Q: What does PBEsol+DMFT at 600 K with a fixed double counting, paramagnetic give for Ti₄Mn₂C (space group Fd3̄m, No. 227) (double counting: fixed, bands: pbesol, kelvin: 600)?
A: The calculated paramagnetic-phase band gap from dynamical mean-field theory is 0.0 eV, the mass enhancement m*/m from DFT+DMFT is 1.68, the DMFT electronic specific heat coefficient per formula unit is 32.5 mJ/(mol K²), the largest persistent on-site moment along one axis in the paramagnetic DMFT solution is 1.08 μB and the highest DMFT-calculated instantaneous local moment along the quantization axis is 2.36 μB.

Task: estimate the r²SCAN+DMFT at 600 K with J = 0.42 eV, paramagnetic result for BaTcO3 (space group Pm-3m) (j: 0.42, double counting: following, bands: r2scan, kelvin: 600).
Answer: calculated paramagnetic-phase band gap from dynamical mean-field theory 0.0 eV and highest DMFT-calculated instantaneous local moment along the quantization axis 2.16 μB

Q: What does r²SCAN+DMFT at 600 K with a fixed double counting, paramagnetic give for NiPdAu₃ (space group Cm, No. 8) (double counting: fixed, bands: r2scan, kelvin: 600)?
A: The calculated paramagnetic-phase band gap from dynamical mean-field theory is 0.0 eV, the largest persistent on-site moment along one axis in the paramagnetic DMFT solution is 0.40 μB and the highest DMFT-calculated instantaneous local moment along the quantization axis is 0.99 μB.

Q: What does PBEsol+DMFT at 600 K with a fixed double counting, paramagnetic give for Ti₄AlC₃ (space group P6₃/mmc, No. 194)?
A: The calculated paramagnetic-phase band gap from dynamical mean-field theory is 0.0 eV, the mass enhancement m*/m from DFT+DMFT is 1.10, the DMFT electronic specific heat coefficient per formula unit is 4.7 mJ/(mol K²), the highest DMFT-calculated instantaneous local moment along the quantization axis is 1.53 μB and the largest persistent on-site moment along one axis in the paramagnetic DMFT solution is 0.06 μB.